Simulation summary

ωB97X-D3(BJ) predicts that gaseous IrO2(OH)⁺ (doublet, cation of: hydroxodioxoiridium) has a shortest Ir-O distance (center to ligand) of 1.655 Å, a longest Ir-O distance (center to ligand) of 1.802 Å, a smallest O-Ir-O angle of 117 degrees and a largest O-Ir-O angle of 124 degrees.